DFT results

We ran SCAN on ordered PbZr₀.₅Ti₀.₅O₃ [I4mm] (biaxially strained by -2% in the (001) plane) and found that its computed smallest valence-to-conduction band gap at the same k-point is 3.213 eV.